Calculated properties

MgB2S4 [I4/m] by PBEsol => enthalpy of formation -0.7 eV atom⁻¹
TiSn₃S₆Se₂ [#5], Te incorporated on the Se sublattice, substitution level 1/4 by PBEsol => ΔE_sub 0.5 eV
MnSn₄Te₅ [#79] by PBEsol => magnetic moment 0.5 μ_B/atom
Ba₂Mg₄GaSn₃ [#21], Al incorporated on the Mg sublattice (site 2 of 3), substitution level 1/12 by PBEsol => ΔE_sub 0.2 eV
CdHgMg₂SSe₃ [#8] by HSE06 => enthalpy of formation -1.0 eV atom⁻¹
ordered W₀.₇₅Mo₀.₂₅C [#187], (112̄0) surface plane, film thickness 5.8 Å by HSE06 (remark: doubtful: it includes the strain energy of another functional's geometry) => specific surface energy 4.1 J/m²
Pd₃Se [#1], neutral Se vacancy, 32-atom supercell by r²SCAN => near-Fermi-level density of states (DOS, window half-width ≈ 0.4 eV) 0.602 states/eV per atom
Zr₂CoGe₂ [#12] by HSE06 => computed electronic band gap 0.0 eV
Mg₂CoWO₆ [#146], neutral W vacancy, 40-atom supercell by HSE06 => average outward movement of the atoms coordinating the defect site 0.358 Å, maximum host-atom displacement 0.481 Å
Pb₄SnTe₅ [#139] by PBEsol => cell volume per atom 33 A^3/atom
AgGeSiP₃ [#8], (010) surface plane, film thickness 7.5 Å by HSE06 => computed electronic band gap 0.7 eV
Ta₂WMoC₄ [#156], Nb incorporated on the Ta sublattice (site 1 of 2), substitution level 1/8 by r2SCAN+SOC => ΔE_sub 0.1 eV
SrAgVTe₃ [#11], (010) surface plane, film thickness 6.3 Å by PBEsol => vacuum work function 3.7 eV
UWB₄ [#65], Sr incorporated on the U sublattice, substitution level 1/4 by HSE12 (remark: doubtful) => total magnetic moment per cell 5.662 μ_B
Ni6Ag2CoCu3Sn4 [Cm] by HSE06 => near-Fermi-level density of states (DOS, window half-width ≈ 0.4 eV) 0.336 states/eV per atom, spin polarization around the Fermi energy -4.62 %, maximum spin magnetic moment on a single atom 1.952 μ_B
MgPt2Si2 [C2/m], (010) surface, 3.4 Å film by WC (remark: doubtful: it includes the strain energy of another functional's geometry) => specific surface energy 2.1 J/m²
Pt₇Sb [#225], In incorporated on the Sb sublattice, with 12.5% indium by r²SCAN => a-axis length 7.987 Å, average distance from the dopant site to its 12 nearest neighbors 2.823 Å, per-atom volume change ΔV/V0 -0.106 %
Y₃AsS₂ [#164], (101̄0) surface plane, film thickness 10.2 Å by r²SCAN => vacuum work function 3.4 eV
CuAlTe₂ [#122], Pd incorporated on the Al sublattice, substitution level 1/8 by MS0 (remark: doubtful: it includes the strain energy of another functional's geometry) => ΔE_sub 1.3 eV
NaCaP [#216], (110) surface plane, film thickness 14.2 Å by r2SCAN+D3(BJ) => specific surface energy 0.8 J/m²
Pd₇Cu₄In [#2] by PBEsol (remark: doubtful: the average over energy may be far from the value at the Fermi level itself, and can even change the other way) => near-Fermi-level density of states (DOS, window half-width ≈ 0.4 eV) 0.632 states/eV per atom
WAlO4 [P21/c], (010) surface, 9.0 Å film by r²SCAN => mean nearest-neighbour (NN) spacing 1.842 Å, geometric slab thickness excluding atomic radii 8.790 Å, shortest interatomic distance 1.797 Å
Zr₅CN₄ [#71], (010) surface plane, film thickness 6.9 Å by HSE06 (remark: doubtful) => near-Fermi-level density of states (DOS, window half-width ≈ 0.2 eV) 0.178 states/eV per atom
BaHCl2 [P2/m] by GW (G0W0 from HSE06) => computed electronic band gap 8.3 eV
CoMnS₃ [#11], (100) surface plane, film thickness 11.3 Å by r²SCAN => near-Fermi-level density of states (DOS, window half-width ≈ 0.2 eV) 0.260 states/eV per atom, spin polarization around the Fermi energy 99.57 %, maximum spin magnetic moment on a single atom 3.745 μ_B
Ti₂PtNiAl₂ [#187], neutral antisite Ti on the Pt sublattice, 36-atom supercell, referenced to the pure elements by PET-MAD-S 1.6 (machine-learned potential) => defect formation enthalpy ΔHf 2.6 eV
Ta₄GaC₃ [#194] by BEEF-vdW => near-Fermi-level density of states (DOS, window half-width ≈ 0.4 eV) 0.303 states/eV per atom
Hf₃Ir₃Co₃AlIn₂ [#44] by vdW-DF2 => near-Fermi-level density of states (DOS, window half-width ≈ 0.4 eV) 0.442 states/eV per atom, spin polarization around the Fermi energy 32.97 %, maximum spin magnetic moment on a single atom 0.957 μ_B
ordered InTe₀.₅Se₀.₅ [#166], P incorporated on the Se sublattice, with 14.3% phosphorus by LAK => near-Fermi-level density of states (DOS, window half-width ≈ 0.4 eV) 0.419 states/eV per atom
Pt₂PdNi₉ [#123], neutral Ni vacancy (site 4 of 4), 48-atom supercell, referenced to the pure elements by PBEsol => defect formation enthalpy ΔHf 1.4 eV
NiV₂O₆ [#15], (001) surface plane, film thickness 5.3 Å by mBEEF => magnetic moment 0.2 μ_B/atom
TiPtSi2 [Pmn21], (100) surface, 8.0 Å film by r²SCAN => vacuum work function 4.4 eV